First-principles data

We ran r²SCAN+rVV10 on an inhibitor layer of aniline (bound by aniline + OH* → C6H6N* + H2O) on amorphous InGaZnO4 with 6.9 OH/nm² (1.16 nm² cell, 0.9 molecules per nm²) (remark: one patch of a glass that a learned potential made; sensitive to the site; the slab has a lower form) and found that its van der Waals footprint of the molecules as a fraction of the surface area is 0.32, its diameter of the largest opening between the molecules is 7.7 Å and its mean z_top of the molecules above the surface is 2.1 Å.

We ran r²SCAN+rVV10 on an inhibitor layer of butylsilane (bound by SiH3(nBu) → SiC4H11* + ½ H2) on clean (110) surface of tungsten (1.48 nm² cell, 0.7 molecules per nm²) and found that its van der Waals footprint of the molecules as a fraction of the surface area is 0.23, its diameter of the largest opening between the molecules is 8.2 Å and its mean z_top of the molecules above the surface is 5.3 Å.

When an inhibitor layer of aniline (bound by aniline + OH* → C6H6N* + H2O) on amorphous MoO3 with an OH density of 4.1 nm⁻², as a model of native Mo oxide (1.46 nm² cell, 0.7 molecules per nm²) is calculated with r²SCAN+rVV10 (remark: one patch of a glass that a learned potential made; this layer may not form), the van der Waals footprint of the molecules as a fraction of the surface area is 0.16, the diameter of the largest opening between the molecules is 9.5 Å and the mean z_top of the molecules above the surface is 5.0 Å.

When an inhibitor layer of bis(dimethylamino)dimethylsilane (bound by SiMe2(NMe2)2 + H* → SiC4H12N* + C2H7N) on monoclinic ZrO2(-111), hydroxylated (4.5 bridging OH per nm²) (1.33 nm² cell, 0.8 molecules per nm²) is calculated with r²SCAN+rVV10, the van der Waals footprint of the molecules as a fraction of the surface area is 0.32, the diameter of the largest opening between the molecules is 6.6 Å and the mean z_top of the molecules above the surface is 3.6 Å.

When an inhibitor layer of methoxytrimethylsilane (bound by SiMe3(OMe) → SiC4H11O* + ½ H2) on clean (110) surface of molybdenum (1.54 nm² cell, 0.7 molecules per nm²) is calculated with r²SCAN+rVV10, the van der Waals footprint of the molecules as a fraction of the surface area is 0.23, the diameter of the largest opening between the molecules is 8.6 Å and the mean z_top of the molecules above the surface is 5.9 Å.

We ran r²SCAN+rVV10 on an inhibitor layer of bis(dimethylamino)dimethylsilane (bound by SiMe2(NMe2)2 + H* → SiC4H12N* + C2H7N) on amorphous TiO2 with 4.1 OH/nm² (1.46 nm² cell, 0.7 molecules per nm²) (remark: one patch of a glass that a learned potential made) and found that its van der Waals footprint of the molecules as a fraction of the surface area is 0.26, its diameter of the largest opening between the molecules is 7.9 Å and its mean z_top of the molecules above the surface is 3.0 Å.

When an inhibitor layer of butanethiol (bound by BuSH + Cl* → C4H9S* + HCl) on Si(100)-(2×1), with one Cl on each dimer atom (1.18 nm² cell, 0.8 molecules per nm²) is calculated with r²SCAN+rVV10 (remark: this layer may not form), the van der Waals footprint of the molecules as a fraction of the surface area is 0.25, the diameter of the largest opening between the molecules is 8.2 Å and the mean z_top of the molecules above the surface is 4.6 Å.

We ran r²SCAN+rVV10 on an inhibitor layer of benzotriazole (bound by benzotriazole → C6H4N3* + ½ H2) on clean (111) surface of copper (1.48 nm² cell, 0.7 molecules per nm²) and found that its van der Waals footprint of the molecules as a fraction of the surface area is 0.16, its diameter of the largest opening between the molecules is 9.7 Å and its mean z_top of the molecules above the surface is 6.7 Å.

When an inhibitor layer of acetylacetone (enol) (bound by Hacac + OH* → C5H7O2* + H2O) on amorphous HfO2 with 6.7 OH per nm² (1.19 nm² cell, 0.8 molecules per nm²) is calculated with r²SCAN+rVV10 (remark: one patch of a glass that a learned potential made), the van der Waals footprint of the molecules as a fraction of the surface area is 0.26, the diameter of the largest opening between the molecules is 7.3 Å and the mean z_top of the molecules above the surface is 4.3 Å.

We ran r²SCAN+rVV10 on an inhibitor layer of pyrrole (bound by pyrrole → C4H4N* + H*, opening a bond of the surface) on amorphous Si3N4 with 4.3×10¹⁴ cm⁻² NH2 and 4.3×10¹⁴ cm⁻² NH (1.16 nm² cell, 0.9 molecules per nm²) (remark: one patch of a glass that a learned potential made; sensitive to the site; the slab has a lower form; this layer may not form) and found that its van der Waals footprint of the molecules as a fraction of the surface area is 0.22, its diameter of the largest opening between the molecules is 8.4 Å and its mean z_top of the molecules above the surface is 3.6 Å.

When an inhibitor layer of butylsilane (bound by SiH3(nBu) → SiC4H10* + H2) on bare Ru(0001) (1.57 nm² cell, 0.6 molecules per nm²) is calculated with r²SCAN+rVV10 (remark: some protons have moved), the van der Waals footprint of the molecules as a fraction of the surface area is 0.22, the diameter of the largest opening between the molecules is 8.8 Å and the mean z_top of the molecules above the surface is 4.9 Å.

When an inhibitor layer of hexamethyldisilazane (bound by SiMe3(NHSiMe3) + H* → SiC3H9* + SiC3H11N) on amorphous Al2O3 with 7.2 OH/nm² (1.11 nm² cell, 0.9 molecules per nm²) is calculated with r²SCAN+rVV10 (remark: one patch of a glass that a learned potential made; the slab has a lower form; this layer may not form), the van der Waals footprint of the molecules as a fraction of the surface area is 0.26, the diameter of the largest opening between the molecules is 8.3 Å and the mean z_top of the molecules above the surface is 3.9 Å.

We ran r²SCAN+rVV10 on an inhibitor layer of pyridine (bound by pyridine → pyridine*) on amorphous SiO2 with 4.1 OH/nm² (1.45 nm² cell, 0.7 molecules per nm²) (remark: one patch of a glass that a learned potential made; the slab has a lower form; this layer may not form) and found that its van der Waals footprint of the molecules as a fraction of the surface area is 0.22, its diameter of the largest opening between the molecules is 9.9 Å and its mean z_top of the molecules above the surface is 1.0 Å.

We ran r²SCAN+rVV10 on an inhibitor layer of butanethiol (bound by BuSH + OH* → C4H9S* + H2O) on (0001) facet of hexagonal La2O3 bearing 10.0 hydroxyl (OH) groups per square nanometer (1.20 nm² cell, 0.8 molecules per nm²) (remark: the slab has a lower form) and found that its van der Waals footprint of the molecules as a fraction of the surface area is 0.26, its diameter of the largest opening between the molecules is 7.4 Å and its mean z_top of the molecules above the surface is 4.4 Å.

We ran r²SCAN+rVV10 on a full inhibitor layer of acetic acid (bound by AcOH + OH* → C2H3O2* + H2O) on amorphous Ta2O5 with 4.7 OH/nm² (1.27 nm² cell, 3.9 molecules per nm²) (remark: one patch of a glass that a learned potential made; some protons have moved; the slab has a lower form) and found that its van der Waals footprint of the molecules as a fraction of the surface area is 0.69, its diameter of the largest opening between the molecules is 3.2 Å and its mean z_top of the molecules above the surface is 2.2 Å.

When an inhibitor layer of butanethiol (bound by BuSH → C4H9S* + ½ H2) on clean (111) surface of platinum (1.67 nm² cell, 0.6 molecules per nm²) is calculated with r²SCAN+rVV10, the van der Waals footprint of the molecules as a fraction of the surface area is 0.20, the diameter of the largest opening between the molecules is 9.8 Å and the mean z_top of the molecules above the surface is 4.6 Å.

We ran r²SCAN+rVV10 on an inhibitor layer of methoxytrimethylsilane (bound by SiMe3(OMe) → SiC4H11O* + ½ H2) on clean TiN(100) (1.78 nm² cell, 0.6 molecules per nm²) (remark: its electronic state is in doubt; this layer may not form) and found that its van der Waals footprint of the molecules as a fraction of the surface area is 0.21, its diameter of the largest opening between the molecules is 10.9 Å and its mean z_top of the molecules above the surface is 5.4 Å.

When an inhibitor layer of 3-hexyne (bound by hexyne → C6H9* + H*) on bare (001) face of TiSi2 in the C54 structure (Strukturbericht notation) (1.57 nm² cell, 0.6 molecules per nm²) is calculated with r²SCAN+rVV10 (remark: the slab has a lower form), the van der Waals footprint of the molecules as a fraction of the surface area is 0.24, the diameter of the largest opening between the molecules is 8.4 Å and the mean z_top of the molecules above the surface is 4.3 Å.

We ran r²SCAN+rVV10 on an inhibitor layer of (dimethylamino)trimethylsilane (bound by SiMe3(NMe2) + H* → SiC3H9* + C2H7N) on Cu2O(100) surface bearing 5.6 bridging OH groups per nm², representing the native oxide of copper (1.43 nm² cell, 0.7 molecules per nm²) and found that its van der Waals footprint of the molecules as a fraction of the surface area is 0.23, its diameter of the largest opening between the molecules is 9.9 Å and its mean z_top of the molecules above the surface is 3.3 Å.

When an inhibitor layer of aniline (bound by aniline + OH* → C6H6N* + H2O) on wurtzite ZnO(0001) surface hydroxylated with 5.6 OH/nm² at bridging sites (1.44 nm² cell, 0.7 molecules per nm²) is calculated with r²SCAN+rVV10, the van der Waals footprint of the molecules as a fraction of the surface area is 0.22, the diameter of the largest opening between the molecules is 8.3 Å and the mean z_top of the molecules above the surface is 4.0 Å.

We ran r²SCAN+rVV10 on an inhibitor layer of (dimethylamino)trimethylsilane (bound by SiMe3(NMe2) + H* → SiC3H9* + C2H7N) on a-Si2N2O with NH2, OH and NH surface densities of 1.7, 3.4 and 3.4 nm⁻² (1.18 nm² cell, 0.8 molecules per nm²) (remark: one patch of a glass that a learned potential made; the slab has a lower form) and found that its van der Waals footprint of the molecules as a fraction of the surface area is 0.28, its diameter of the largest opening between the molecules is 8.2 Å and its mean z_top of the molecules above the surface is 3.3 Å.

When an inhibitor layer of aniline (bound by aniline → C6H6N* + H*) on bare (010) surface plane of NiSi (Pnma indexing, shortest cell edge along b) (1.13 nm² cell, 0.9 molecules per nm²) is calculated with r²SCAN+rVV10 (remark: the slab has a lower form), the van der Waals footprint of the molecules as a fraction of the surface area is 0.34, the diameter of the largest opening between the molecules is 7.2 Å and the mean z_top of the molecules above the surface is 4.4 Å.